First-principles data

Formula	System	Theory	Remark	ΔE_rxn (species adsorbed separately) [eV]
the reaction Ir(CH2CH)(C2H4)(acac)* → Ir(CH2CH)(acac)* + C2H4* on Ir(100)	acac: acetylacetonate	rev-vdW-DF2	this method puts whole depositions too far uphill	-0.13